HfCr2N3 (space group I4/mmm) was studied in PBE, where its DOS near EF (about ±0.2 eV) equals 0.362 states/eV per atom, its electron spin polarization in an energy window around EF equals 23.77 % and its maximum local spin moment equals 2.404 Bohr magnetons. Nb2AsP (space group Imm2) was studied in PBE+SOC (remark: doubtful), where its DOS near EF (about ±0.2 eV) equals 0.170 states/eV per atom. Ta2Nb4CN2 (space group C2) (+1% uniaxial strain along [001]) was studied in PBEsol, where its DOS near EF (about ±0.2 eV) equals 0.323 states/eV per atom, its ΔE vs. the undeformed cell equals 1.486 meV atom⁻¹ and its σ_uniaxial (tensile > 0) equals 3.513 GPa. cubic TaNb₃ (space group Fm3̄m) (+2% biaxial strain in the (001) plane) was studied in PW91, where its DOS near EF (about ±0.2 eV) equals 1.473 states/eV per atom and its avg. Fermi velocity vF equals 5.135 10⁵ m/s. SrNbBiS6 (space group P312) was studied in PBEsol, where its DOS near EF (about ±0.2 eV) equals 0.427 states/eV per atom. alpha-elemental tin (space group Fd3̄m) was studied in PBE+SOC, where its DOS near EF (about ±0.2 eV) equals 0.085 states/eV per atom. Within r²SCAN, rhombohedral tungsten diboride (WB₂) (space group R3̄m) is found to have a DOS near EF (about ±0.2 eV) of 0.281 states/eV per atom. tetragonal ThOs₂Si₂ (space group I4/mmm) (+3% uniaxial strain along [001], other dimensions held) was studied in LDA, where its DOS near EF (about ±0.2 eV) equals 0.555 states/eV per atom. Within r²SCAN+rVV10, PbWS2Se2 (space group P2/m) (on the lattice of SnWS2Se2) is found to have a DOS near EF (about ±0.2 eV) of 0.316 states/eV per atom. rock salt lanthanum monophosphide was studied in PBE (remark: doubtful), where its DOS near EF (about ±0.2 eV) equals 0.084 states/eV per atom. Measurements on MnTe (NiAs type, P63/mmc) at ambient pressure find an ordered moment of 5 μB (for Mn). cubic manganese monotelluride (MnTe) (space group Fm3̄m) (at 3 GPa) was studied in LDA, where its DOS near EF (about ±0.2 eV) equals 0.888 states/eV per atom, its avg. Fermi velocity vF equals 5.002 10⁵ m/s, its electron spin polarization in an energy window around EF equals -46.91 %, its maximum local spin moment equals 3.558 Bohr magnetons and its enthalpy referenced to the sphalerite-type structure equals -277.3 meV atom⁻¹. Within PBE, monoclinic IrNi₂Cu₂Al₅ (space group Cm) (+2% biaxial strain in the (001) plane, other dimensions held) is found to have a DOS near EF (about ±0.2 eV) of 0.377 states/eV per atom, a ΔE vs. the undeformed cell of 10.56 meV atom⁻¹ and an average in-plane stress (tensile positive) of 5.870 GPa. A two-dimensional crystal of TiSeTe was studied in PBEsol, where its DOS near EF (about ±0.2 eV) equals 0.493 states/eV per atom and its average in-plane Young's modulus of the sheet equals 50.71 N/m. Within PBEsol, hexagonal HfTa₂NbN₄ (space group P6̄m2) is found to have a DOS near EF (about ±0.2 eV) of 0.187 states/eV per atom. rhombohedral ZrNb₃C₄ (space group R3̄m) was studied in r²SCAN, where its DOS near EF (about ±0.2 eV) equals 0.323 states/eV per atom. Within TPSS, cubic Li₂AgSn (space group F4̄3m) (at 10 GPa) is found to have a DOS near EF (about ±0.2 eV) of 0.228 states/eV per atom and an avg. Fermi velocity vF of 11.07 10⁵ m/s.